compound & space group & case & method & remark & result \\
\hline
Ba2Si3O8 & P21/c & V on Si's site, site 4e at 0.15 0.18 0.39 & r2SCAN with HSE06 band edges & - & zero phonon line (hole capture at charge 0) 3.31 eV; relaxation energy (hole capture at charge 0) 1.38 eV; mean phonon energy (hole capture at charge 0) 77 meV; emission peak if radiative (hole capture at charge 0) 1.93 eV; emission width at 300 K (hole capture at charge 0) 0.81 eV \\
monoclinic cadmium arsenate & P2$_{1}$/c, #14 & O$_\text{i}$ & r2SCAN with HSE06 band edges & - & zero phonon line (electron capture at charge +1) 2.37 eV \\
ilmenite-type magnesium metagermanate & - & O$_\text{i}$ & r2SCAN with HSE06 band edges & further charges may be stable & zero phonon line (electron capture at charge +1) 4.20 eV; relaxation energy (electron capture at charge +1) 1.24 eV; mean phonon energy (electron capture at charge +1) 86 meV; lower bound on the Huang Rhys factor (electron capture at charge +1) 14.4; classical barrier to nonradiative capture (electron capture at charge +1) 1.77 eV; emission peak if radiative (electron capture at charge +1) 2.96 eV \\
α-AgGaO2 & R-3m & Ga on Ag's site & r2SCAN with HSE06 band edges & further charges may be stable & zero phonon line (electron capture at charge +2) 1.06 eV; relaxation energy (electron capture at charge +2) 0.52 eV; mean phonon energy (electron capture at charge +2) 57 meV; lower bound on the Huang Rhys factor (electron capture at charge +2) 9.0; classical barrier to nonradiative capture (electron capture at charge +2) 0.15 eV; emission peak if radiative (electron capture at charge +2) 0.55 eV \\